compound, space group, system, method, result, experiment
Zn4S3Te, Cm, at 4 GPa, DFT (PBE), maximum first-shell bond length around sulfur 2.383 Å; relative volume change -5.723 %, -
sphalerite (zinc sulfide), -, -, PET-OMat-S (machine-learned potential), ΔHf -0.8 eV per atom, "formation enthalpy = -205.98 kJ/mol, or -1.0674 eV/atom (sphalerite, 298.15 K)"